| Formula | Symmetry | System | Functional | Remark | Result |
|---|---|---|---|---|---|
| NaGe₃ | Pm-3m, no. 221 | - | DFT (LDA) | doubtful | mean Fermi velocity ⟨vF⟩ 7.330 10⁵ m/s |
| ZnPdMg₂ | P4/mmm, no. 123 | +1% uniaxial strain along [001], other dimensions held | DFT-PBEsol | doubtful | mean Fermi velocity ⟨vF⟩ 9.464 10⁵ m/s |
| Te | C2/m, no. 12 | - | DFT-r2SCAN | - | mean Fermi velocity ⟨vF⟩ 5.580 10⁵ m/s |
| Hg₂AsCl | P3m1, no. 156 | - | DFT-PBE | doubtful | mean Fermi velocity ⟨vF⟩ 3.103 10⁵ m/s |
| AuPd | R-3m, no. 166 | - | DFT-r2SCAN | - | mean Fermi velocity ⟨vF⟩ 5.308 10⁵ m/s |
| L12 InAg₃ | - | - | DFT-PBEsol | - | mean Fermi velocity ⟨vF⟩ 12.21 10⁵ m/s; direction-averaged Drude plasma frequency 8.438 eV; orientation-averaged ρλ product 9.076 10⁻¹⁶ Ω m² |
| LaIn3 | Pm-3m | - | SCAN | doubtful | mean Fermi velocity ⟨vF⟩ 6.238 10⁵ m/s |
| ordered Si₀.₅Sn₀.₅ | P6₃/mmc, no. 194 | - | DFT-PBE | doubtful | mean Fermi velocity ⟨vF⟩ 9.800 10⁵ m/s |
| SnCuAg₂ | P-6m2, no. 187 | on the lattice of Pd2CuSn | DFT-r2SCAN | doubtful | mean Fermi velocity ⟨vF⟩ 10.37 10⁵ m/s |
| HfN | P6₃/mmc, no. 194 | -2% biaxial strain in the (0001) plane | DFT-PBE | doubtful | mean Fermi velocity ⟨vF⟩ 5.173 10⁵ m/s |
| CoAl₃ | Pm-3m, no. 221 | - | DFT-PBE | doubtful | mean Fermi velocity ⟨vF⟩ 5.351 10⁵ m/s |
| PtAgMg₂ | Fm-3m, no. 225 | at 8 GPa | DFT-r2SCAN | doubtful | mean Fermi velocity ⟨vF⟩ 11.16 10⁵ m/s |